Computed values

## Mo (Im-3m), in tension along [110], other stresses relaxed
DFT-r2SCAN results
spacing of the Mo-Mo neighbours stretched most by the load at 0% strain in tension: 2.729 angstrom
spacing of the Mo-Mo neighbours stretched most by the load at 1% strain in tension: 2.746 angstrom
spacing of the Mo-Mo neighbours stretched most by the load at 2.5% strain in tension: 2.771 angstrom
spacing of the Mo-Mo neighbours stretched most by the load at 5% strain in tension: 2.814 angstrom
spacing of the Mo-Mo neighbours stretched most by the load at 7.5% strain in tension: 2.858 angstrom
spacing of the Mo-Mo neighbours stretched most by the load at 10% strain in tension: 2.903 angstrom